Within HSE06+D3, a two-dimensional (2D) nanosheet of orthorhombic ordered HfS₀.₅Se₁.₅ in Pmn2₁ (2-layer slab) is found to have a cleavage energy of 0.2 J/m².
Within DFT-PBEsol, vanadium replacing Zr in tetragonal ZrMoO₄ in I4₁/amd (1 out of 4) is found to have a calculated widest gap near the Fermi level of 0.233 eV and a calculated gap between filled and empty levels of 0.000 eV.
orthorhombic ordered Mg₀.₂₅Cd₀.₅Zn₀.₂₅Te₀.₅S₀.₅ in Cmm2 was studied in DFT-PBEsol, where its hole mass (harmonic mean over directions) equals 0.251 m_e and its energy of mixing from MgCd2ZnTe4 and MgCd2ZnS4 in the P-42m structure equals 44.59 meV/atom.
Within DFT (LDA), the (010) surface of FeIr5 in Cm (8.1 Å film) is found to have a density of states within about 0.2 eV of the Fermi level of 1.311 states/eV per atom, a spin polarisation near the Fermi level of -1.54 % and a largest spin moment on one atom of 2.910 μB.
A neutral Mg antisite on the Al site in trigonal Mg₃Pd₄Al₂ in P3̄m1 (36-atom simulation cell, with respect to the elemental phases) was studied in DFT-HSE06 (remark: doubtful: it includes the strain energy of another functional's geometry), where its formation energy equals 0.4 eV.
Within DFT-PBEsol, Cd replacing In in trigonal InAl₅P₃Sb₃ in P3m1 (1 out of 4) (remark: doubtful: the moment doesn't fit the electron count, so bands are partly filled on this k-mesh) is found to have a net spin moment of the cell of 0.556 μB and a largest spin moment on one atom of 0.073 μB.
Within DFT-r2SCAN, orthorhombic Pt₂Ni₃CuAl₆ in Amm2 is found to have a density of states within about 0.4 eV of the Fermi level of 0.309 states/eV per atom.
The (100) surface of Au4InSi in P-1 (13.4 Å film) was studied in DFT-PBEsol (remark: doubtful: the cells may differ in a second way, such as a distortion that only some of them made, so their differences needn't come from the stated change), where its density of states within about 0.2 eV of the Fermi level equals 0.332 states/eV per atom.